[r²SCAN] Ge9Si7 (Pmm2), Vac_Si^{×} center (site 4 of 7), 32-atom cell, Ge-rich: energy of formation = 3.11 eV
[MACE-MPA-0 (machine-learned potential)] NaAgF4 (I4/mcm), neutral O interstitial, 24-atom cell, from the pure elements: energy of formation = 1.79 eV
[PET-OMat-S (machine-learned potential)] La6Sb2AsTe3 (P-1), As_Sb^{×} center, 36-atom cell, from the pure elements: energy of formation = -0.64 eV
[rev-vdW-DF2] HfRh2Zn (P4/mmm), Vac_Hf^{×} center, 32-atom cell, from the pure elements (remark: doubtful: it includes the strain energy of another functional's geometry): energy of formation = 3.98 eV
[SOGGA11] Mg2Zn3S4Se (Imm2), Vac_S^{×} center (site 4 of 4), 30-atom cell, from the pure elements (remark: doubtful: it includes the strain energy of another functional's geometry): energy of formation = 2.80 eV
[PBEsol] Hf4CN3 (C2/m), N_C^{×} center, 48-atom cell, from the pure elements: energy of formation = -1.70 eV
[rev-vdW-DF2] CuHgInTe3 (Cm), Cu_i^{×} center, 36-atom cell, from the pure elements (remark: doubtful: it includes the strain energy of another functional's geometry): energy of formation = 1.20 eV
[LDA] La3PdSn3Ge2 (P31m), Pd_Ge^{×} center, 27-atom cell, from the pure elements (remark: doubtful: it includes the strain energy of another functional's geometry): energy of formation = -0.42 eV
[PBEsol] CaMg4Ag2 (P4_2/mnm), N_i^{×} center, 28-atom cell, from the pure elements: energy of formation = -0.48 eV
[TM] PbSn4Se5 (C2/m), Pb_Se^{×} center (next to 2 Pb and 4 Sn), 30-atom cell, from the pure elements (remark: doubtful: it includes the strain energy of another functional's geometry): energy of formation = 2.23 eV
[PBEsol] HfTi3P2 (I4mm), Vac_P^{×} center (next to 4 Hf and 5 Ti), 30-atom cell, from the pure elements: energy of formation = 5.12 eV
[r²SCAN] Ti2ZnAl (P4/mmm), neutral Ti-on-Zn antisite, 32-atom cell, from the pure elements: energy of formation = 0.98 eV
[HSE06] In3AlSb4 (P-1), Vac_Sb^{×} center (next to 2 Al and 4 In), 32-atom cell, from the pure elements (remark: doubtful: it includes the strain energy of another functional's geometry): energy of formation = 0.19 eV
[PBEsol] Co5Al (P-62m), Vac_Co^{×} center (next to 3 Al and 9 Co), 36-atom cell, Al-rich: energy of formation = 1.39 eV
[HSE06] Mg2Ni3In (P6_3/mmc), Mg_In^{×} center, 36-atom cell, from the pure elements (remark: doubtful: it includes the strain energy of another functional's geometry): energy of formation = 0.27 eV
[r²SCAN] NbWS3Te (Pm), Vac_S^{×} center (site 3 of 3), 36-atom cell, from the pure elements (remark: doubtful: it includes the strain energy of another functional's geometry): energy of formation = 3.10 eV